## Rb3ErF6 (No. 225)
HSE06 results
remark: 4f levels left out
computed least direct gap: 7.89 eV

## FeBO3 (iron borate) (No. 14)
r2SCAN+U results
electron mass (at 3° from a): 28 m_e
electron mass (at 3° from the normal to the ab plane): 40 m_e
electron mass (along b): 48 m_e

## RbTi2Cl7 (No. 11)
r2SCAN+U+rVV10 results
largest spin moment within a sphere: 0.78 μB
best other order less best altermagnet: -7.6 meV per magnetic atom

## MnFe2Rh3 (No. 123)
r2SCAN results
electrons per atom (filled shells, Mn 3d): 5.5
band centre from the Fermi level (filled shells, Mn 3d): -2.64 eV
electrons per atom (filled shells, Fe 3d): 6.4
band centre from the Fermi level (filled shells, Fe 3d): -4.14 eV
electrons per atom (filled shells, Rh 4d): 8.4
band centre from the Fermi level (filled shells, Rh 4d): -2.99 eV

## Li3Ba2TaN4 (No. 15)
r2SCAN results
quadrupole coupling size (Ta): 275 MHz
highest NQR line (Ta): 55.7 MHz

## Zr8Co2Ni (No. 12)
r2SCAN results
states at the Fermi level: 0.78 per eV per atom

## CaAu9Al2 (No. 141)
r2SCAN results
mean Bader basin volume (Ca): 14.6 Å³
mean Bader basin volume (Au): 21.6 Å³
mean Bader basin volume (Al): 6.8 Å³

## Ca2TiPd3As4 (P-4m2)
r2SCAN results
quadrupole coupling size (Ti): 9.77 MHz
highest NQR line (Ti): 2.09 MHz